Simulation summary

H8TiN2F6 in P-3m1 (at 2 GPa) was studied in HSE06+D3, where its strong-absorption onset (α = 10 μm⁻¹) equals 7.334 eV, its optical reflectivity at a wavelength of 589 nm equals 4.151 %, its refractive index at a wavelength of 589 nm equals 1.512, its extinction coefficient at 589 nm equals 0.000, its refractive index at a wavelength of 193 nm equals 1.720 and its extinction coefficient at 193 nm equals 0.000. Within DFT (r2SCAN), Rb2KNb3O9 in P3m1 (at 6 GPa) is found to have a strong-absorption onset (α = 10 μm⁻¹) of 3.547 eV, an optical reflectivity at a wavelength of 589 nm of 17.36 %, a refractive index at a wavelength of 589 nm of 2.429, an extinction coefficient at 589 nm of 0.000, a refractive index at a wavelength of 193 nm of 0.804 and an extinction coefficient at 193 nm of 0.819. YbFCl in P4/nmm (at 6 GPa) was studied in DFT-PBEsol, where its strong-absorption onset (α = 10 μm⁻¹) equals 7.251 eV, its optical reflectivity at a wavelength of 589 nm equals 10.22 %, its refractive index at a wavelength of 589 nm equals 1.940, its extinction coefficient at 589 nm equals 0.000, its refractive index at a wavelength of 193 nm equals 2.346 and its extinction coefficient at 193 nm equals 0.014. Within DFT-PBEsol, zircon-type scandium vanadate is found to have a strong-absorption onset (α = 10 μm⁻¹) of 3.507 eV, an optical reflectivity at a wavelength of 589 nm of 19.47 %, a refractive index at a wavelength of 589 nm of 2.579, an extinction coefficient at 589 nm of 0.000, a refractive index at a wavelength of 193 nm of 2.670 and an extinction coefficient at 193 nm of 1.756. Ga2Al2NAs3 in P-4m2 (+0.75% biaxial strain in the (001) plane) was studied in N12-SX, where its strong-absorption onset (α = 10 μm⁻¹) equals 2.268 eV, its optical reflectivity at a wavelength of 589 nm equals 30.16 %, its refractive index at a wavelength of 589 nm equals 3.416, its extinction coefficient at 589 nm equals 0.256, its refractive index at a wavelength of 193 nm equals 2.123 and its extinction coefficient at 193 nm equals 2.991. Within DFT (r2SCAN), ordered In0.6Al0.4As0.2Sb0.8 in Imm2 is found to have a strong-absorption onset (α = 10 μm⁻¹) of 1.714 eV, an optical reflectivity at a wavelength of 589 nm of 39.74 %, a refractive index at a wavelength of 589 nm of 4.120, an extinction coefficient at 589 nm of 1.064, a refractive index at a wavelength of 193 nm of 0.866 and an extinction coefficient at 193 nm of 2.247. LiCu3ZrTe4 in P-43m (+3.6% shear strain between [001] and [110]) was studied in HSE03, where its strong-absorption onset (α = 10 μm⁻¹) equals 2.653 eV, its optical reflectivity at a wavelength of 589 nm equals 27.77 %, its refractive index at a wavelength of 589 nm equals 3.228, its extinction coefficient at 589 nm equals 0.000, its refractive index at a wavelength of 193 nm equals 1.879 and its extinction coefficient at 193 nm equals 1.361. Within DFT (r2SCAN), gamma-tellurium dioxide is found to have a strong-absorption onset (α = 10 μm⁻¹) of 3.871 eV, an optical reflectivity at a wavelength of 589 nm of 15.34 %, a refractive index at a wavelength of 589 nm of 2.288, an extinction coefficient at 589 nm of 0.000, a refractive index at a wavelength of 193 nm of 2.211 and an extinction coefficient at 193 nm of 1.318. Measurements on TeO2 (phase not stated) find a refractive index of 2.35 (visible). CdGeMg2O4 in Pmm2 was studied in rev-vdW-DF2, where its strong-absorption onset (α = 10 μm⁻¹) equals 1.618 eV, its optical reflectivity at a wavelength of 589 nm equals 27.28 %, its refractive index at a wavelength of 589 nm equals 2.527, its extinction coefficient at 589 nm equals 1.209, its refractive index at a wavelength of 193 nm equals 1.960 and its extinction coefficient at 193 nm equals 1.194. La2PbI2 in R-3m was studied in HSE06+D3, where its strong-absorption onset (α = 10 μm⁻¹) equals 1.084 eV, its optical reflectivity at a wavelength of 589 nm equals 23.93 %, its refractive index at a wavelength of 589 nm equals 2.418, its extinction coefficient at 589 nm equals 1.015, its refractive index at a wavelength of 193 nm equals 1.734 and its extinction coefficient at 193 nm equals 1.895. Within DFT (r2SCAN), Ba2MgSeO6 in Fm-3m (+2.4% biaxial strain in the (001) plane, other dimensions held) is found to have a strong-absorption onset (α = 10 μm⁻¹) of 5.928 eV, an optical reflectivity at a wavelength of 589 nm of 13.45 %, a refractive index at a wavelength of 589 nm of 2.143, an extinction coefficient at 589 nm of 0.159, a refractive index at a wavelength of 193 nm of 2.357 and an extinction coefficient at 193 nm of 0.432. Within hybrid DFT (HSE06), α-lithium nitride is found to have a strong-absorption onset (α = 10 μm⁻¹) of 2.840 eV, an optical reflectivity at a wavelength of 589 nm of 16.41 %, a refractive index at a wavelength of 589 nm of 2.362, an extinction coefficient at 589 nm of 0.001, a refractive index at a wavelength of 193 nm of 0.959 and an extinction coefficient at 193 nm of 0.640. Experiment gives Li3N (P6/mmm) a refractive index of 2.12 (at 589 nm, only one index listed). ordered In0.25Ga0.75P0.25Sb0.75 in Amm2 (-3% biaxial strain in the (100) plane) was studied in TASK, where its strong-absorption onset (α = 10 μm⁻¹) equals 2.154 eV, its optical reflectivity at a wavelength of 589 nm equals 35.58 %, its refractive index at a wavelength of 589 nm equals 3.912, its refractive index at a wavelength of 193 nm equals 1.422 and its extinction coefficient at 193 nm equals 2.639. CBrN in I4mm (at 2 GPa) was studied in rev-vdW-DF2, where its strong-absorption onset (α = 10 μm⁻¹) equals 5.528 eV, its optical reflectivity at a wavelength of 589 nm equals 9.573 %, its refractive index at a wavelength of 589 nm equals 1.896, its extinction coefficient at 589 nm equals 0.000, its refractive index at a wavelength of 193 nm equals 1.839 and its extinction coefficient at 193 nm equals 1.347. Within TM, ordered CdS0.8Se0.2 in I4/m (+2% uniaxial strain along [001], other dimensions held) is found to have a strong-absorption onset (α = 10 μm⁻¹) of 2.541 eV, an optical reflectivity at a wavelength of 589 nm of 30.42 %, a refractive index at a wavelength of 589 nm of 3.450, an extinction coefficient at 589 nm of 0.173, a refractive index at a wavelength of 193 nm of 1.486 and an extinction coefficient at 193 nm of 1.829. ordered Li2Sn0.5Si0.5S3 in P1 was studied in hybrid DFT (HSE06), where its strong-absorption onset (α = 10 μm⁻¹) equals 4.007 eV, its optical reflectivity at a wavelength of 589 nm equals 13.41 %, its refractive index at a wavelength of 589 nm equals 2.155, its extinction coefficient at 589 nm equals 0.000, its refractive index at a wavelength of 193 nm equals 2.735 and its extinction coefficient at 193 nm equals 1.111. Within mTASK, PtC2O4 in P21/c is found to have a strong-absorption onset (α = 10 μm⁻¹) of 2.420 eV, an optical reflectivity at a wavelength of 589 nm of 14.61 %, a refractive index at a wavelength of 589 nm of 2.237, an extinction coefficient at 589 nm of 0.001, a refractive index at a wavelength of 193 nm of 1.713 and an extinction coefficient at 193 nm of 0.276. Within DFT-PBEsol, Sr2CdPBi in Cmc2_1 is found to have a strong-absorption onset (α = 10 μm⁻¹) of 1.670 eV, an optical reflectivity at a wavelength of 589 nm of 44.65 %, a refractive index at a wavelength of 589 nm of 4.625, an extinction coefficient at 589 nm of 1.334, a refractive index at a wavelength of 193 nm of 1.039 and an extinction coefficient at 193 nm of 1.767. HfV2WO10 in P4 (at 7.5 GPa) was studied in DFT-PBEsol, where its strong-absorption onset (α = 10 μm⁻¹) equals 3.138 eV, its optical reflectivity at a wavelength of 589 nm equals 21.50 %, its refractive index at a wavelength of 589 nm equals 2.721, its extinction coefficient at 589 nm equals 0.139, its refractive index at a wavelength of 193 nm equals 1.840 and its extinction coefficient at 193 nm equals 1.324. Cu2CdSiSe2Te2 in C2 (on the lattice of Cu2CdSiS2Te2) was studied in DFT (r2SCAN), where its strong-absorption onset (α = 10 μm⁻¹) equals 2.081 eV, its optical reflectivity at a wavelength of 589 nm equals 33.29 %, its refractive index at a wavelength of 589 nm equals 3.654, its extinction coefficient at 589 nm equals 0.501, its refractive index at a wavelength of 193 nm equals 2.070 and its extinction coefficient at 193 nm equals 2.046. Within B1WC, Ba3ZnSe4 in R-3c (-0.8% uniaxial strain along [0001]) is found to have a strong-absorption onset (α = 10 μm⁻¹) of 3.575 eV, an optical reflectivity at a wavelength of 589 nm of 16.33 %, a refractive index at a wavelength of 589 nm of 2.356, an extinction coefficient at 589 nm of 0.000, a refractive index at a wavelength of 193 nm of 2.494 and an extinction coefficient at 193 nm of 1.809. GeAsS3 in C2/m was studied in B3PW91, where its strong-absorption onset (α = 10 μm⁻¹) equals 3.097 eV, its optical reflectivity at a wavelength of 589 nm equals 26.99 %, its refractive index at a wavelength of 589 nm equals 3.163, its refractive index at a wavelength of 193 nm equals 1.832 and its extinction coefficient at 193 nm equals 2.098. Measurements on GeAsS3 (amorphous) find a refractive index of 2.28 (at 632.8 nm, after light exposure, film under 100 nm thick, ellipsometry). Cu3AsS4 in I-42m (at 3 GPa) was studied in DFT (r2SCAN), where its strong-absorption onset (α = 10 μm⁻¹) equals 0.868 eV, its optical reflectivity at a wavelength of 589 nm equals 28.89 %, its refractive index at a wavelength of 589 nm equals 3.138, its extinction coefficient at 589 nm equals 0.727, its refractive index at a wavelength of 193 nm equals 2.283 and its extinction coefficient at 193 nm equals 1.328. In the lab, Cu3AsS4 (enargite, Pmn21) at ambient pressure shows a refractive index of 3.12 (greatest principal value). SrAsH in R3m (+0.75% biaxial strain in the (0001) plane) was studied in DFT (r2SCAN), where its strong-absorption onset (α = 10 μm⁻¹) equals 2.219 eV, its optical reflectivity at a wavelength of 589 nm equals 28.58 %, its refractive index at a wavelength of 589 nm equals 3.279, its extinction coefficient at 589 nm equals 0.237, its refractive index at a wavelength of 193 nm equals 1.830 and its extinction coefficient at 193 nm equals 1.868. K6OSe2 in P-3m1 (+3% shear strain between [1-100] and [0001]) was studied in DSH, where its strong-absorption onset (α = 10 μm⁻¹) equals 4.688 eV, its optical reflectivity at a wavelength of 589 nm equals 8.232 %, its refractive index at a wavelength of 589 nm equals 1.805, its extinction coefficient at 589 nm equals 0.000, its refractive index at a wavelength of 193 nm equals 2.574 and its extinction coefficient at 193 nm equals 0.514. ZnGa2S2TeSe in P1 was studied in DFT (r2SCAN), where its strong-absorption onset (α = 10 μm⁻¹) equals 2.801 eV, its optical reflectivity at a wavelength of 589 nm equals 25.16 %, its refractive index at a wavelength of 589 nm equals 3.013, its extinction coefficient at 589 nm equals 0.035, its refractive index at a wavelength of 193 nm equals 2.197 and its extinction coefficient at 193 nm equals 2.160. Within DFT (r2SCAN), GeZrO3 in Pm-3m is found to have a strong-absorption onset (α = 10 μm⁻¹) of 2.750 eV, an optical reflectivity at a wavelength of 589 nm of 28.31 %, a refractive index at a wavelength of 589 nm of 3.272, an extinction coefficient at 589 nm of 0.069, a refractive index at a wavelength of 193 nm of 1.405 and an extinction coefficient at 193 nm of 1.562. strontium orthogermanate in I4/mmm was studied in hybrid DFT (HSE06), where its strong-absorption onset (α = 10 μm⁻¹) equals 5.552 eV, its optical reflectivity at a wavelength of 589 nm equals 9.533 %, its refractive index at a wavelength of 589 nm equals 1.893, its extinction coefficient at 589 nm equals 0.000, its refractive index at a wavelength of 193 nm equals 2.195 and its extinction coefficient at 193 nm equals 0.225. KCO2H in Cmcm (-2% biaxial strain in the (100) plane) was studied in hybrid DFT (HSE06), where its strong-absorption onset (α = 10 μm⁻¹) equals 7.335 eV, its optical reflectivity at a wavelength of 589 nm equals 3.884 %, its refractive index at a wavelength of 589 nm equals 1.491, its extinction coefficient at 589 nm equals 0.000, its refractive index at a wavelength of 193 nm equals 1.682 and its extinction coefficient at 193 nm equals 0.002. HgBe7S5Se3 in P3m1 was studied in hybrid DFT (HSE06), where its strong-absorption onset (α = 10 μm⁻¹) equals 4.663 eV, its optical reflectivity at a wavelength of 589 nm equals 18.22 %, its refractive index at a wavelength of 589 nm equals 2.488, its extinction coefficient at 589 nm equals 0.059, its refractive index at a wavelength of 193 nm equals 3.384 and its extinction coefficient at 193 nm equals 0.804. TaCoSi in F-43m was studied in DFT-PBEsol, where its strong-absorption onset (α = 10 μm⁻¹) equals 1.785 eV, its optical reflectivity at a wavelength of 589 nm equals 52.37 %, its refractive index at a wavelength of 589 nm equals 6.050, its extinction coefficient at 589 nm equals 1.053, its refractive index at a wavelength of 193 nm equals 2.032 and its extinction coefficient at 193 nm equals 3.137. Within DFT (r2SCAN), Cu2GaAsSe4 in I-4 is found to have a strong-absorption onset (α = 10 μm⁻¹) of 1.228 eV, an optical reflectivity at a wavelength of 589 nm of 41.27 %, a refractive index at a wavelength of 589 nm of 3.278, an extinction coefficient at 589 nm of 2.006, a refractive index at a wavelength of 193 nm of 1.633 and an extinction coefficient at 193 nm of 2.000.